DFT results

Formula, System, Method, Remark, Potential energy change ΔE_pot from the resting slab and far-off projectile [eV]
"α-quartz SiO2(0001) with 9.7 geminal silanols per nm², Cl-substituted at 9.7 OH sites per nm²", "one impact of a neutral 25 eV Ar atom, incident along the normal, on a line that passes 1.93 Å from Cl 0.7 Å above the top and 0.54 Å from O 1.4 Å below the top, slab at 0 K, at the moment of the greatest force on the projectile", PBEsol on r2SCAN geometries, "not checked against measurements; one trajectory, not a mean", 10.17
bare Si(100)-p(2×2) surface with asymmetric dimers, "one impact of a neutral 5 eV F atom, incident along the normal, aimed at a point 0.1 Å from the highest Si atom, on a line that passes 0.10 Å from Si at the top and 1.82 Å from Si 1.4 Å below the top, slab at 0 K, at the moment of the greatest force on the projectile", r²SCAN, "not checked against measurements; one trajectory, not a mean", 1.47